First-principles data

amorphous HfO2 surface with an OH density of 6.7 nm⁻², reaction [C6H6N]* + GaMe3 → Me* + [C6H6N]GaMe2 (GaMe3 = trimethylgallium) at a full inhibitor layer of aniline (bound by aniline + OH* → C6H6N* + H2O; 4.2 per nm²), less one molecule per cell,, 1.19 nm² surface unit cell, gas-phase pressure of 10 Pa
functional: transition-state theory on r²SCAN+rVV10
remark: not checked against measurements; from a constrained structure, not a true saddle; one patch of a glass that a learned potential made; the products lie above the transition state; with estimated vibrations
log10 of the prefactor of the reaction from the adsorbed state in s⁻¹ (250 °C): 8.6
log10 of the rate constant of the reaction from the adsorbed state in s⁻¹ (250 °C): -2.5